DFT results

ordered Sr0.5Ca0.5MnBi2 (P4mm), +2.4% uniaxial strain along [100] / DFT (PBE) (remark: not the ground state) / spin polarisation near the Fermi level -23.26 % / largest spin moment on one atom 3.778 μB / energy relative to the unstrained cell 2.609 meV/atom / uniaxial stress, positive in tension 1.230 GPa
ordered AlSe0.5S0.5 (P-6m2), at 2 GPa / PBE0@PBE / computed band gap 2.41 eV
CdMg5Te6 (C2) / DFT-LDA / formation energy -0.74 eV/atom
AgCrHfS4 (P2/m) / DFT (PBE) / net magnetic moment 0.43 μB/atom
rock-salt TlCl / DFT (PBEsol) / bulk modulus 23 GPa; vs observed: TlCl (Pm-3m): bulk modulus 23.5 GPa
CuGaPCl (R3m), +1.5% uniaxial strain along [0001] / DFT (PBEsol) / energy relative to the unstrained cell 1.171 meV/atom / uniaxial stress, positive in tension 1.355 GPa
LiSrCrF6 (P-31c) / r2SCAN meta-GGA / computed gap between filled and empty bands at the mesh's k-points, which can be wider than the band gap (0 if under 0.1 eV) 3.48 eV
dhcp Al / DFT (PBE) (remark: without LO-TO splitting) / highest zone-center phonon frequency 314 cm-1